Simulation summary

formula	system	method	remark	energy (enthalpy) relative to Ab Bc stacking [meV per unit cell]	d_int (distance between the layers' facing atomic planes) [Å]
parallel bilayer of BN in Ab Ab stacking	under a vertical pressure of 0.5 GPa, sites lettered from the bottom, anions in capitals	optB86b-vdW	not checked against measurements; sensitive to the choice of valence shells	32.21	3.492